When cubic Ba2CrOsO6 (Fm-3m, no. 225) (transition: Curie) is calculated with PBE+U linear response, Monte Carlo, the Curie temperature by linear response is 488 K.
When ScHfFe4 (F-43m) (transition: Curie) is calculated with PBE linear response, Monte Carlo, the Curie temperature by linear response is 849 K.
We ran r2SCAN linear response, Monte Carlo on double perovskite Ca2CrOsO6 (transition: Curie) and found that its Curie temperature by linear response is 388 K.
We ran PBE linear response, Monte Carlo on trigonal FeCoSi (P-3m1, no. 164) (transition: Curie) and found that its Curie temperature by linear response is 790 K.
We ran r2SCAN linear response, Monte Carlo on HgFe2Se4 (I-4) (transition: Curie) and found that its Curie temperature by linear response is 828 K.
We ran r2SCAN linear response, Monte Carlo on orthorhombic MnFeGaO4 (Imma, no. 74) (transition: Curie) and found that its Curie temperature by linear response is 468 K. Experimentally, MnFeGaO4 (spinel, Fd-3m) has a Curie temperature of 223 K.
We ran PBE linear response, Monte Carlo on tetragonal CoRh2Zn (P4/mmm, no. 123) (transition: Curie) and found that its Curie temperature by linear response is 471 K.
When Fe3Pt (P4/mbm) (transition: Curie) is calculated with PBE linear response, Monte Carlo, the Curie temperature by linear response is 618 K. In experiments on Fe3Pt (L1_2, Pm-3m), the Curie temperature is 353 K (single crystal, degree of order S = 0.57).
When rhombohedral CuFeF6 (R-3, no. 148) (transition: Curie) is calculated with PBE+U linear response, Monte Carlo, the Curie temperature by linear response is 557 K.
We ran PBE linear response, Monte Carlo on tetragonal Co5H (I4/m, no. 87) (transition: Curie) and found that its Curie temperature by linear response is 1346 K.
When tetragonal MnPdAs (P4/nmm, no. 129) (transition: Curie) is calculated with r2SCAN linear response, Monte Carlo, the Curie temperature by linear response is 651 K. Experimentally, MnPdAs (Fe2P type, P-62m) has a Curie temperature of 210 K (canted ferromagnet).